Simulation summary

Task: estimate the DFT (PBEsol) result for L11 PtCu (+1% biaxial (0001) strain at constant perpendicular cell length).
Answer: average electron speed at the Fermi level 7.210 10⁵ m/s, strain energy 4.143 meV per atom and mean in-plane stress σ∥ (positive = tensile) 5.052 GPa